According to HISS+SOC, η-AuSn4 (Ccce, No. 68) ((010) in-plane biaxial strain of +1.6%) has an average DOS within approximately ±0.2 eV of the Fermi level of 0.381 states/eV per atom, an energy difference ΔE with respect to the unstrained lattice of 3.623 meV atom⁻¹ and an average in-plane stress (tensile positive) of 1.427 GPa.
At the HSE06 hybrid DFT level, CdCu (Pnma, No. 62) (remark: doubtful) shows an average DOS within approximately ±0.2 eV of the Fermi level of 0.229 states/eV per atom.
At the HSE06 hybrid DFT level, B3Rh2 (P6_3/mmc, No. 194) shows an average DOS within approximately ±0.2 eV of the Fermi level of 0.300 states/eV per atom.
At the TM level, MoCd4 (Im-3m) (on the lattice of MoIn4) shows an average DOS within approximately ±0.2 eV of the Fermi level of 0.734 states/eV per atom, a spin polarization near the Fermi level of -40.71 % and a largest on-site spin moment of 1.639 μB.